First-principles data

Q: What does EAM (force field) give for tetragonal Fe3Pd4Pt (I4/mmm)?
A: The K0 is 184 GPa.

Task: estimate the MACE-MPA-0 (machine-learned potential) result for Ga3PAsBi (Imm2).
Answer: K0 56 GPa

In the lab, TiO2 (I41/amd) shows a bulk modulus of 179 GPa (anatase, isothermal, high-pressure compression).
Task: estimate the SevenNet-0 (machine-learned potential) result for anatase TiO2 (I41/amd).
Answer: K0 177 GPa

In experiments on unstrained ZrC (cubic, Fm-3m), the bulk modulus is 223 GPa (293 K, polycrystal average from single-crystal data).
Q: What does PET-MAD-S 1.6 (machine-learned potential) give for cubic ZrC (Fm-3m) (lattice parameters set to TaC values)?
A: The K0 is 381 GPa.

Q: What does rigid-ion Morse (force field) give for Ba2SrZr3O9 (P-3m1)?
A: The K0 is 181 GPa.

Q: What does DFT-PBEsol give for tetragonal TaRuNiAl (P4mm)?
A: The K0 is 209 GPa.

As measured, AlAs (zincblende, F-43m) has a bulk modulus of 77 GPa.
Task: estimate the DFT (LDA) result for wurtzite AlAs.
Answer: K0 76 GPa

Q: What does SevenNet-l3i5 (machine-learned potential) give for rhombohedral Mg2ZrGeO6 (R3)?
A: The K0 is 142 GPa.